DFT results

## reaction AlH2(N(CH3)2)* → AlH(N(CH3)2)* + H* on Al-terminated γ-TiAl(110)
optB88-vdW//rev-vdW-DF2 results
remark: the same calculation in rev-vdW-DF2 missed its lab check; the saddle is mainly another motion than the bond's breaking
activation barrier from the adsorbed reactant: 0.17 eV
energy of the transition state relative to the gas-phase reactant: -2.08 eV

## elementary step SiHCl* → SiCl* + H* on the Si-terminated (210) surface of TiSi (cell with b < c < a)
r2SCAN+rVV10//rev-vdW-DF2 results
remark: the same calculation in rev-vdW-DF2 missed its lab check
activation barrier from the adsorbed reactant: 0.71 eV